DFT results

Mo(110) (clean surface), surface Mo atom (bonded to H and 10 Mo; 0.1 Å above the adsorbate-free surface's top heavy atom) beside intact adsorbed (3-aminopropyl)triethoxysilane, θ = 0.65 nm⁻²
functional: r²SCAN+rVV10
Mo–H bond length: 2.10 Å
lower end of the Mo–Mo bond-length range: 2.67 Å
length of the longest molybdenum–molybdenum bond: 3.16 Å